Crystal & Space group & Theory & Result \\
\hline
MgHg$_3$Te$_4$ & P-43m, cubic & MACE-MPA-0 (machine-learned potential) & G$_{Hill}$ 14.02 GPa; Young's modulus E in the Hill approximation 37.28 GPa; second-order elastic constant C$_{11}$ 47.64 GPa; second-order elastic constant C$_{12}$ 30.76 GPa; second-order elastic constant C$_{44}$ 19.70 GPa; Hill-averaged Poisson ratio 0.329 \\
Ti$_3$Nb$_3$Pb$_2$ & R32, rhombohedral & PET-OMat-S (machine-learned potential) & G$_{Hill}$ 23.47 GPa; Young's modulus E in the Hill approximation 66.04 GPa; second-order elastic constant C$_{11}$ 151.1 GPa; second-order elastic constant C$_{12}$ 101.8 GPa; second-order elastic constant C$_{13}$ 106.8 GPa; second-order elastic constant C$_{33}$ 132.3 GPa \\
Mg$_3$CuN & Pm-3m, cubic & PET-OMat-S (machine-learned potential) & G$_{Hill}$ 50.66 GPa; Young's modulus E in the Hill approximation 123.5 GPa; second-order elastic constant C$_{11}$ 138.9 GPa; second-order elastic constant C$_{12}$ 40.48 GPa; second-order elastic constant C$_{44}$ 51.65 GPa; Hill-averaged Poisson ratio 0.219 \\
Ta$_3$Rh & Cmcm, orthorhombic & PET-OMat-S (machine-learned potential) & G$_{Hill}$ 32.35 GPa; Young's modulus E in the Hill approximation 92.12 GPa; Hill-averaged Poisson ratio 0.424; v$_L$ (polycrystal) 3.949 km/s; transverse acoustic velocity v$_T$ in polycrystalline form 1.437 km/s; Debye temperature from elastic constants 188.6 K \\
Co$_5$Cu$_4$ & I4/mmm, tetragonal & PET-OMat-S (machine-learned potential) & G$_{Hill}$ 70.85 GPa; Young's modulus E in the Hill approximation 187.2 GPa; second-order elastic constant C$_{11}$ 302.2 GPa; second-order elastic constant C$_{12}$ 75.42 GPa; second-order elastic constant C$_{13}$ 146.5 GPa; second-order elastic constant C$_{33}$ 228.0 GPa \\
LiZn$_2$AlSe$_4$ & I-4, tetragonal & SevenNet-l3i5 (machine-learned potential) & G$_{Hill}$ 19.05 GPa; Young's modulus E in the Hill approximation 50.38 GPa; second-order elastic constant C$_{11}$ 62.22 GPa; second-order elastic constant C$_{12}$ 40.46 GPa; second-order elastic constant C$_{13}$ 39.09 GPa; second-order elastic constant C$_{33}$ 64.40 GPa \\
CoPd$_3$Pt$_3$ & R3m, rhombohedral & SevenNet-0 (machine-learned potential) & G$_{Hill}$ 57.19 GPa; Young's modulus E in the Hill approximation 155.1 GPa; second-order elastic constant C$_{11}$ 309.5 GPa; second-order elastic constant C$_{12}$ 153.7 GPa; second-order elastic constant C$_{13}$ 107.4 GPa; second-order elastic constant C$_{33}$ 271.3 GPa \\
Ba$_2$Pt$_2$Pd$_2$P$_3$ & I-4m2, tetragonal & PET-MAD-S 1.6 (machine-learned potential) & G$_{Hill}$ 42.58 GPa; Young's modulus E in the Hill approximation 112.3 GPa; second-order elastic constant C$_{11}$ 160.2 GPa; second-order elastic constant C$_{12}$ 71.82 GPa; second-order elastic constant C$_{13}$ 74.94 GPa; second-order elastic constant C$_{33}$ 162.6 GPa \\
PbSnO$_3$ (lead metastannate) & R-3, rhombohedral & DFT-PBEsol & G$_{Hill}$ 23.60 GPa; Young's modulus E in the Hill approximation 59.12 GPa; second-order elastic constant C$_{11}$ 154.5 GPa; second-order elastic constant C$_{12}$ 64.92 GPa; second-order elastic constant C$_{13}$ 24.67 GPa \\
La$_4$CuO$_7$ & C2/m, monoclinic & MACE-MPA-0 (machine-learned potential) & G$_{Hill}$ 48.33 GPa; Young's modulus E in the Hill approximation 127.4 GPa; Hill-averaged Poisson ratio 0.318; v$_L$ (polycrystal) 5.253 km/s; transverse acoustic velocity v$_T$ in polycrystalline form 2.716 km/s; Debye temperature from elastic constants 363.5 K \\
C$_6$H$_{17}$BiN$_2$O$_5$ & P-1, triclinic & rVV10 & G$_{Hill}$ 5.92 GPa; Young's modulus E in the Hill approximation 15.73 GPa; Hill-averaged Poisson ratio 0.329 \\
FePd$_4$Ni$_4$ & I4/mmm, tetragonal & PET-OMat-S (machine-learned potential) & G$_{Hill}$ 64.73 GPa; Young's modulus E in the Hill approximation 167.8 GPa; second-order elastic constant C$_{11}$ 223.0 GPa; second-order elastic constant C$_{12}$ 60.31 GPa; second-order elastic constant C$_{13}$ 120.1 GPa; second-order elastic constant C$_{33}$ 194.9 GPa \\